[r²SCAN] amorphous InGaZnO4 cooled from the melt at 3 K/ps, Ga atom (bonded to 4 O at 1.84 to 1.91 Å), defect-free, melt-quenched sample 8 (remark: such values missed their lab check; a learned potential made the glass): ⁷¹Ga C_Q = -20.6 MHz, asymmetry parameter η of the electric field gradient tensor = 0.38
[transition-state theory on optB88-vdW//r²SCAN+rVV10] amorphous SiO2 with 4.1 OH per nm², MoO2Cl2 adsorbed on a full inhibitor layer of hexamethyldisilazane (bound by SiMe3(NHSiMe3) + H* → SiC3H9* + SiC3H11N; 2.8 per nm²), less one molecule per cell,, 1.45 nm² cell (remark: not checked against measurements; one patch of a glass that a learned potential made; the slab has a lower form; with estimated vibrations): log10 of the molecular desorption rate constant in s⁻¹ at 250 °C = 11.3, log10 of the molecular desorption rate constant in s⁻¹ at 400 °C = 12.5, log10 of the molecular desorption rate constant in s⁻¹ at 550 °C = 13.2